DFT results

InSnO2 [R-3m]
functional: RPBE
remark: on (01−15)
double layer's capacitance in RPBE: 8.9 μF/cm²
potential of zero charge in RPBE: -0.66 V

In3Ni [P4/nmm]
functional: RPBE
remark: on (001)
double layer's capacitance in RPBE: 18.2 μF/cm²
potential of zero charge in RPBE: -1.10 V

Bi9Lu6PbTe24 [Cm]
functional: RPBE
remark: on (001)
double layer's capacitance in RPBE: 11.4 μF/cm²
potential of zero charge in RPBE: 0.60 V

Ni15O16 [R-3m]
functional: RPBE
remark: on (10−14)
double layer's capacitance in RPBE: 12.2 μF/cm²
potential of zero charge in RPBE: -0.24 V

Bi2AgTe4 [C2/m]
functional: RPBE
remark: on (100)
double layer's capacitance in RPBE: 14.0 μF/cm²
potential of zero charge in RPBE: 0.49 V

Cs6RhPd23Te12 [Cm]
functional: RPBE
remark: on (001)
double layer's capacitance in RPBE: 11.6 μF/cm²
potential of zero charge in RPBE: -2.27 V